DFT results

We ran PBEsol on HSE06 geometries on the point defect O_{i} in ferroelectric orthorhombic hafnium(IV) oxide (charge -1, spin 1/2, about C1 symmetry, nucleus: O with 3 Hf at 2.01 to 2.22 Å, 3.93 Å from the atom with the most spin) (remark: this charge is never the stable one; the electron may be partly the host's own) and found that its isotropic ¹⁷O HFCC is -1.54 MHz, its anisotropic ¹⁷O hyperfine coupling constant b (A∥ = a + 2b) is -4.95 MHz, its oxygen-17 quadrupole coupling constant (QCC) is 1.69 MHz and its integrated spin magnetization in the atom's Voronoi volume is 0.029 electrons. When O on N's site in Si2N2O (space group Cmc21) (charge -2, spin 1/2, about C1 symmetry, nucleus: O with 2 Si at 1.61 to 1.71 Å, 3.65 Å from the atom with the most spin) is calculated with r2SCAN on HSE06 geometries (remark: this charge is never the stable one; in a test radical the isotropic part was over 25% off the all-electron value), the isotropic ¹⁷O HFCC is -50.1 MHz and the anisotropic ¹⁷O hyperfine coupling constant b (A∥ = a + 2b) is -2.57 MHz. We ran DFT-HSE06 on Fe on In's site in bixbyite In2O3 (space group Ia-3) (charge +2, spin 3/2, on the In site with 6 O at a mean 2.18 Å, about S6 symmetry, nucleus: O with 1 Fe at 1.91 Å and 3 In at 2.25 to 2.33 Å, 1.91 Å from the atom with the most spin, mean of 6 alike) and found that its isotropic ¹⁷O HFCC is -6.08 MHz, its anisotropic ¹⁷O hyperfine coupling constant b (A∥ = a + 2b) is 6.08 MHz, its oxygen-17 quadrupole coupling constant (QCC) is -6.78 MHz, its asymmetry parameter η is 0.19, its integrated spin magnetization in the atom's Voronoi volume is -0.046 electrons and its s-projected spin magnetization within the atom's PAW sphere is 0.001 electrons. When N on O's site next to interstitial H in alpha-Al2O3 (space group R-3c) (charge -1, spin 1/2, about C1 symmetry, nucleus: O with 4 Al at 1.83 to 2.00 Å and 1 H at 2.02 Å, 2.02 Å from the atom with the most spin) is calculated with r2SCAN on HSE06 geometries (remark: this charge is never the stable one; in a test radical the isotropic part was over 25% off the all-electron value), the isotropic ¹⁷O HFCC is -43.7 MHz and the anisotropic ¹⁷O hyperfine coupling constant b (A∥ = a + 2b) is -10.4 MHz. When the point defect Va_{Ga} in monoclinic gallium sesquioxide (charge -1, spin 1, on the Ga site with 4 O at a mean 1.84 Å, about C2h symmetry, nucleus: O with 4 Ga at 1.88 to 2.10 Å, 2.74 Å from the atom with the most spin, mean of 4 alike) is calculated with DD-PBE0 on HSE06 geometries, the isotropic ¹⁷O HFCC is -2.29 MHz, the anisotropic ¹⁷O hyperfine coupling constant b (A∥ = a + 2b) is -2.32 MHz, the oxygen-17 quadrupole coupling constant (QCC) is -2.27 MHz and the integrated spin magnetization in the atom's Voronoi volume is 0.024 electrons. When H_{i}-C_{O} in m-zirconium(IV) oxide (charge 0, spin 1/2, on the O site with 3 Zr at a mean 2.09 Å, about C1 symmetry, nucleus: O with 4 Zr at 2.17 to 2.31 Å, 2.91 Å from the atom with the most spin) is calculated with PBEsol on HSE06 geometries (remark: this charge is never the stable one), the isotropic ¹⁷O HFCC is -8.18 MHz, the anisotropic ¹⁷O hyperfine coupling constant b (A∥ = a + 2b) is -3.52 MHz and the integrated spin magnetization in the atom's Voronoi volume is 0.025 electrons. When O_{i}-C_{N} in β-trisilicon tetranitride (charge +2, spin 1/2, on the N site with 3 Si at a mean 1.73 Å, about C1 symmetry, nucleus: O with 1 C at 1.38 Å and 2 Si at 1.78 to 1.81 Å, part of the defect, 1.38 Å from the atom with the most spin) is calculated with PBEsol on HSE06 geometries, the isotropic ¹⁷O HFCC is -3.82 MHz, the anisotropic ¹⁷O hyperfine coupling constant b (A∥ = a + 2b) is -9.12 MHz, the oxygen-17 quadrupole coupling constant (QCC) is 8.86 MHz and the integrated spin magnetization in the atom's Voronoi volume is 0.051 electrons. We ran PBEsol on HSE06 geometries on the point defect La_{Hf} in ordered Hf0.5Zr0.5O2 (space group Pc) (polar orthorhombic phase, Hf and Zr in alternate (001) planes, charge +2, spin 3/2, about C1 symmetry, nucleus: O with 2 Hf at 2.14 to 2.19 Å, 1 O at 2.29 Å and 1 Zr at 2.31 Å, with the most spin) (remark: a lower, rearranged state exists; the defect's images may have set the spin's place) and found that its isotropic ¹⁷O HFCC is -11.3 MHz, its anisotropic ¹⁷O hyperfine coupling constant b (A∥ = a + 2b) is -24.1 MHz, its oxygen-17 quadrupole coupling constant (QCC) is -6.37 MHz and its integrated spin magnetization in the atom's Voronoi volume is 0.497 electrons. When the point defect Fe_{Ti} in anatase (titanium(IV) oxide) (charge -1, spin 5/2, about D2d symmetry, nucleus: O with 2 Ti at 1.90 to 1.91 Å and 1 Fe at 2.04 Å, 2.04 Å from the atom with the most spin, mean of 2 alike) is calculated with DFT-HSE06, the isotropic ¹⁷O HFCC is -10.6 MHz, the anisotropic ¹⁷O hyperfine coupling constant b (A∥ = a + 2b) is -2.62 MHz, the oxygen-17 quadrupole coupling constant (QCC) is 1.53 MHz, the asymmetry parameter η is 0.51, the integrated spin magnetization in the atom's Voronoi volume is 0.109 electrons and the s-projected spin magnetization within the atom's PAW sphere is 0.007 electrons. When Zn_{Ga}-Sn_{In} in indium gallium zinc oxide (space group P2/m) (Ga and Zn ordered in rows, charge +1, spin 1/2, on the In site with 6 O at a mean 2.19 Å, about Cs symmetry, nucleus: O with 3 Zn at 1.97 to 1.98 Å and 1 Ga at 2.00 Å, 2.61 Å from the atom with the most spin) is calculated with PBEsol on HSE06 geometries (remark: not a gapped ground state in this method), the isotropic ¹⁷O HFCC is -4.37 MHz, the anisotropic ¹⁷O hyperfine coupling constant b (A∥ = a + 2b) is -13.3 MHz, the oxygen-17 quadrupole coupling constant (QCC) is -1.83 MHz and the integrated spin magnetization in the atom's Voronoi volume is 0.081 electrons. We ran r2SCAN on HSE06 geometries on a vacancy of Ge next to a vacancy of O in rutile GeO2 (space group P42/mnm) (charge -1, spin 1/2, about Cs symmetry, nucleus: O with 2 Ge at 1.78 Å, 2.78 Å from the atom with the most spin, mean of 2 alike) (remark: in a test radical the isotropic part was over 25% off the all-electron value) and found that its isotropic ¹⁷O HFCC is -10.6 MHz and its anisotropic ¹⁷O hyperfine coupling constant b (A∥ = a + 2b) is -6.64 MHz. We ran DFT-HSE06 on the point defect Ir_{i} in alpha-quartz silicon(IV) oxide (space group P3_221) (charge +1, spin 1, about C2 symmetry, nucleus: O with 2 Si at 1.62 to 1.64 Å, 2.58 Å from the atom with the most spin, mean of 2 alike) and found that its isotropic ¹⁷O HFCC is -28.3 MHz, its anisotropic ¹⁷O hyperfine coupling constant b (A∥ = a + 2b) is -3.66 MHz, its oxygen-17 quadrupole coupling constant (QCC) is -5.37 MHz, its asymmetry parameter η is 0.54, its integrated spin magnetization in the atom's Voronoi volume is 0.057 electrons and its s-projected spin magnetization within the atom's PAW sphere is 0.006 electrons. When the point defect Va_{Mg} in rock-salt magnesium monoxide (charge 0, spin 1, about D4h symmetry, nucleus: O with 6 Mg at 2.08 to 2.15 Å, 2.94 Å from the atom with the most spin, mean of 8 alike) is calculated with DD-PBE0 on HSE06 geometries (remark: HSE06, which gave the structure, may spread the hole too far), the isotropic ¹⁷O HFCC is -1.28 MHz, the anisotropic ¹⁷O hyperfine coupling constant b (A∥ = a + 2b) is -2.09 MHz, the oxygen-17 quadrupole coupling constant (QCC) is -0.63 MHz and the integrated spin magnetization in the atom's Voronoi volume is 0.022 electrons. We ran DFT-HSE06 on a vacancy of O next to a vacancy of Si in HfSiO4 (space group I41/amd) (charge -3, spin 1/2, about Cs symmetry, nucleus: O with 1 Si at 1.63 Å and 2 Hf at 2.19 Å, 2.19 Å from the atom with the most spin) and found that its isotropic ¹⁷O HFCC is -14.7 MHz, its anisotropic ¹⁷O hyperfine coupling constant b (A∥ = a + 2b) is -2.15 MHz, its oxygen-17 quadrupole coupling constant (QCC) is -3.44 MHz, its asymmetry parameter η is 0.73, its integrated spin magnetization in the atom's Voronoi volume is 0.076 electrons and its s-projected spin magnetization within the atom's PAW sphere is 0.001 electrons.